1. NaAg2SnF8 in P2/m: r²SCAN+rVV10 Curie–Weiss temperature 237 K
2. AgIn4 in I4/m: r²SCAN L* value 95, a* 0.00, CIELAB b* 0.00, CIELAB chroma 0.00
3. CaMgIn2 in P4/mmm: r²SCAN density of states at the Fermi energy 0.46 per eV per atom
4. Ta2Cr in I4/mmm: r²SCAN net magnetic moment μ 0.14 μB per atom